Simulation summary

SnSiC2 (space group P-4m2, #115) / LAK (remark: doubtful: it includes the strain energy of another functional's geometry) / formation energy 0.4 eV/atom
15R-SiC (space group R3m, #160) / PBE / density of states within about 0.2 eV of the Fermi level 0.100 states/eV per atom
In4SbAs3 (space group P-43m) / PBEsol+D3(BJ) / shear modulus (Hill average) 23.30 GPa / Young's modulus (Hill average) 61.40 GPa / elastic constant C11 76.34 GPa / elastic constant C12 46.09 GPa / elastic constant C44 31.12 GPa / Poisson's ratio (Hill average) 0.318
Ga6PNAs4 (space group Pmm2, #25) / PET-OMat-S (machine-learned potential) / bulk modulus 69 GPa